Calculated properties

With optB86b-vdW, we obtain for Y6CSe3S2 [C2/m] (remark: doubtful: it includes the strain energy of another functional's geometry) a heat of formation of -1.85 eV per atom.
Calculations on Ir5RhPt2Al8 [Fmmm, No. 69] with HSE06 yield a near-Fermi-level density of states (DOS, window half-width ≈ 0.4 eV) of 0.191 states/eV per atom and a formation energy referenced to the Pmmm phases of Rh3PtAl4 and Ir3PtAl4 of 0.681 meV atom⁻¹.